{"formula": "Ca4LaBi3O", "sg": "#162", "xc": "r2SCAN meta-GGA", "total magnetic moment per atom [Bohr magnetons per atom]": 0.00}